BiNbF10 [P-1]
functional: r²SCAN + SOC
SOC-induced valence-band spin splitting: 0.00 meV
spin-splitting coefficient α_VB: 0.00 eV Å
spin splitting of the conduction band: 0.00 meV
coefficient α of the linear-in-k spin splitting in the conduction band: 0.00 eV Å